{"compound": "hydroxylated α-cristobalite SiO₂(101) with 4.9 single silanols per nm²", "system": "etch step (*CH2)2(*O)SiF + HF(g) + H2O(g) → (*CH2)(*O)SiF2 + *CH3 + H2O(g) (HF breaking the Si-C back bond, with H2O as the proton's relay; CH2 in place of two of the site's O neighbours), 1.63 nm² cell", "method": "r²SCAN+rVV10", "Bader charge of the reacting Si atom in the activated complex [e]": 3.21, "Bader charge of the reacting C atom in the activated complex [e]": -1.39, "Bader charge of the reacting F atom in the activated complex [e]": -0.88, "Bader charge of the reacting O atom in the activated complex [e]": -1.18}